Compound, Case, Functional, Remark, Thermochemical onset at 0 K [eV]
gas-phase dissociative electron attachment e⁻ + ZrCl3(acac) → ZrCl2(acac) + Cl⁻, acac: acetylacetonato, PBE0-D3(BJ)//ωB97X-D3(BJ), not checked against measurements, 0.58
"e + Au(PH₃) → PH₃+ + Au- + e (ion-pair production, gas phase)", -, CCSD(T)//ωB97X-D3(BJ), not checked against measurements, 8.39
the gas-phase ion-pair formation e⁻ + RuOBr3 → RuBr3⁺ + O⁻ + e⁻, -, B2GP-PLYP-D3(BJ)//ωB97X-D3(BJ), not checked against measurements; a ground state's spin is unsure, 12.20
gas-phase dissociative ionization e⁻ + GaMe(NCO) → GaMe⁺ + NCO + 2 e⁻, -, PBE0-D3(BJ)//ωB97X-D3(BJ), not checked against measurements, 10.68
the gas-phase dissociative ionization e⁻ + SiMeBr3 → SiMeBr2⁺ + Br + 2 e⁻, -, r2SCAN-D4//ωB97X-D3(BJ), not checked against measurements, 11.10
dissociative attachment process e + TaH₅ → H + TaH₄⁻ in the gas phase, -, ωB97M-V//ωB97X-D3(BJ), not checked against measurements, 1.34
the gas-phase dissociative ionization e⁻ + SF3 → SF2⁺ + F + 2 e⁻, -, B2GP-PLYP-D3(BJ)//ωB97X-D3(BJ), not checked against measurements, 12.36
gas-phase dissociative electron attachment e⁻ + BMe(NH2)2 → BMe(NH2) + NH2⁻, -, r2SCAN-D4//ωB97X-D3(BJ), not checked against measurements, 4.59
the gas-phase dissociative electron attachment e⁻ + ReO(NMe2) → Re(NMe2) + O⁻, -, B2GP-PLYP-D3(BJ)//ωB97X-D3(BJ), not checked against measurements, 5.75
electron-impact ion-pair formation from gas-phase CH₂CHO giving C₂H₃⁺ and O⁻, parent molecule: vinoxy radical, r2SCAN-D4//ωB97X-D3(BJ), not checked against measurements, 12.81
gas-phase ion-pair formation e⁻ + InCl3(NCMe) → InCl3⁻ + MeCN⁺ + e⁻, NCMe: acetonitrile, PBE0-D3(BJ)//ωB97X-D3(BJ), not checked against measurements, 10.26
electron-impact ion-pair formation from gas-phase SiH₂FI giving SiH₂I⁺ and F⁻, -, PBE0-D3(BJ)//ωB97X-D3(BJ), not checked against measurements, 10.66
electron-impact ion-pair formation from gas-phase CHFI₂ giving CHI₂⁺ and F⁻, -, r2SCAN-D4//ωB97X-D3(BJ), not checked against measurements, 8.83
the gas-phase ion-pair formation e⁻ + AlCl2(OH) → AlCl(OH)⁺ + Cl⁻ + e⁻, -, PBE0-D3(BJ)//ωB97X-D3(BJ), not checked against measurements, 9.04
gas-phase ion-pair formation e⁻ + Rh(Me-amd)(C2H4) → Rh(Me-amd)⁻ + C2H4⁺ + e⁻, "Me-amd: N,N'-dimethylacetamidinato", B2GP-PLYP-D3(BJ)//ωB97X-D3(BJ), not checked against measurements; a ground state's spin is unsure, 12.16
"dissociative (e,2e) reaction of gas-phase CrS₃ leading to atomic S and rearranged CrS₂⁺", -, CCSD(T)//ωB97X-D3(BJ), not checked against measurements; a large triples correction, 10.35